| compound | space group | method | formation energy [eV per atom] |
|---|---|---|---|
| Tb$_{3}$HfS$_{6}$ | No. 11 | r²SCAN+rVV10 | -2.3 |
| LiAlP$_{2}$S$_{6}$ | No. 146 | HSE06+D3 | -0.8 |
| beta-GaAlO$_{3}$ | - | r2SCAN meta-GGA | -2.7 |
| MnFe$_{3}$Ge$_{6}$ | No. 116 | r2SCAN meta-GGA | 0.1 |
| GaAl2C | R-3m | r2SCAN meta-GGA | 0.0 |
| Cd2InSbTe2 | Imm2 | r²SCAN+rVV10 | -0.4 |
| LiGaGe$_{2}$N$_{4}$ | No. 82 | r2SCAN meta-GGA | -0.5 |
| Bi2SF4 | R-3m | HSE06+D3 | -1.9 |
| MgBeO$_{2}$ | No. 122 | r²SCAN+rVV10 | -2.9 |
| V$_{2}$MoN$_{3}$ | No. 189 | r2SCAN meta-GGA | -1.1 |
| BaWO3 | Pm-3m | r²SCAN+rVV10 | -2.7 |
| BaSnS3 | Pnma | HSE06+D3 | -1.4 |
| Zn$_{2}$Ni$_{3}$O$_{8}$ | No. 186 | r²SCAN+U+rVV10 | -1.0 |
| SnGeTeSe | No. 31 | r²SCAN+rVV10 | -0.2 |
| Ca3Ag4I10 | C2/m | r2SCAN meta-GGA | -1.1 |
| Cu$_{8}$Co$_{7}$AlO$_{16}$ | No. 166 | r²SCAN+U | -1.2 |
| La$_{3}$Pt$_{4}$ | No. 148 | r2SCAN meta-GGA | -1.2 |
| CaNi$_{2}$O$_{3}$(O$_{2}$) | No. 59 | r²SCAN+U | -1.3 |
| Rb4KTlCd2Ga2Se8 | P21 | HSE06 hybrid DFT | -1.0 |
| wurtzite-kesterite silver zinc tin sulfide | - | r²SCAN+rVV10 | -0.5 |
| Fe$_{2}$CoNi | No. 10 | r2SCAN meta-GGA | -0.1 |
| TaMo$_{8}$Fe | No. 83 | r2SCAN meta-GGA | 0.0 |
| Mg2HfB6 | P6/mmm | r2SCAN meta-GGA | -0.5 |
| Cu$_{5}$ZnTi$_{4}$Ta$_{4}$O$_{24}$ | No. 16 | r²SCAN+U | -2.5 |